Calculations on La replacing Zr in monoclinic zirconium dioxide in P21/c, monoclinic (charge +2, spin 3/2, about C1 symmetry, nucleus: Zr with 7 O at 2.01 to 2.35 Å, 7.51 Å from the atom with the most spin) with r²SCAN on HSE06 geometries (remark: a lower, rearranged state exists; the isotropic part is numerically unsure by about 3 MHz; the isotropic part lacks core polarization; in a test radical the isotropic part was over 25% off the all-electron value) yield an isotropic ⁹¹Zr HFCC of 3.80 MHz.

Calculations on a pair made of an interstitial H atom and Ta replacing Hf in HfZrO4 (HZO) in Pc, monoclinic (polar orthorhombic phase, Hf and Zr in alternate (001) planes, charge -1, spin 1/2, about C1 symmetry, nucleus: Zr with 7 O at 2.03 to 2.27 Å, 3.42 Å from the atom with the most spin) with r²SCAN on HSE06 geometries (remark: hardly checked against measurements for such a metal; the isotropic part is numerically unsure by about 3 MHz; the isotropic part lacks core polarization; in a test radical the isotropic part was over 25% off the all-electron value) yield an isotropic ⁹¹Zr HFCC of -7.52 MHz.